* AlIn3As4 in P3m1, biaxially strained by -0.75% in the (0001) plane: HSE06 (remark: without LO-TO splitting) ω_max(Γ) 358 cm^-1